PBEsol gives the (10-10) surface of Hf6Sb2As [P-62m] (6.5 Å film) a surface energy of 1.5 J/m².
HSEsol gives V₂IrTe₆(110) [C2/m] (7.7 Å slab) (remark: doubtful: it includes the strain energy of another functional's geometry) a surface energy of 0.9 J/m².
r2SCAN+SOC gives the (110) surface of Ta8Au [I4/mmm] (6.8 Å film) (remark: doubtful: it includes the strain energy of another functional's geometry) a surface energy of 3.1 J/m².
rigid-ion Morse (force field) predicts that the (100) surface of Ca2ZnO3 [Immm] (9.7 Å film) has a surface energy of 1.4 J/m².
HSE06 predicts that AuAg₄In(100) [Cmmm] (4.1 Å slab) (remark: doubtful: it includes the strain energy of another functional's geometry) has a surface energy of 0.9 J/m².
r2SCAN+rVV10 predicts that wurtzite LiBr(101̄0) (10.7 Å slab) (remark: doubtful: it includes the strain energy of another functional's geometry) has a surface energy of 0.3 J/m².
LDA predicts that AgBr₃(112̄0) [R3̄m] (8.4 Å slab) (remark: doubtful: it includes the strain energy of another functional's geometry) has a surface energy of 0.1 J/m².
PBEsol predicts that LiLa₂TaO₆(112̄0) [R3̄] (11.3 Å slab) (remark: doubtful: the cells may differ in a second way, such as a distortion that only some of them made, so their differences needn't come from the stated change) has a surface energy of 0.9 J/m².
r2SCAN-L gives CaZnP(001) [C2/m] (18.8 Å slab) (remark: doubtful: it includes the strain energy of another functional's geometry) a surface energy of 0.6 J/m².
r²SCAN gives Ni₅Cu(101) [P4/mmm] (4.8 Å slab) a surface energy of 2.3 J/m².
r2SCAN+rVV10 gives Co₈Al(100) [I4/mmm] (11.1 Å slab) (remark: doubtful: it includes the strain energy of another functional's geometry) a surface energy of 3.1 J/m².
PET-MAD-S 1.6 (machine-learned potential) predicts that NbRh₂Zn(100) [I4/mmm] (8.1 Å slab) has a surface energy of 2.2 J/m².
HSE06 predicts that Pt₃S₄Te₂(010) [C2/m] (11.3 Å slab) (remark: doubtful: it includes the strain energy of another functional's geometry) has a surface energy of 0.8 J/m².
PBEsol predicts that the (111) surface of Sc2Ir6B [Fm-3m] (4.6 Å film) has a surface energy of 2.6 J/m².
LDA predicts that the (001) surface of Cs2MoO2S2 [C2/c] (4.4 Å film) has a surface energy of 0.3 J/m².
PBEsol predicts that NbMnAs(101̄0) [P6̄2m] (5.6 Å slab) (remark: not the ground state) has a surface energy of 2.2 J/m².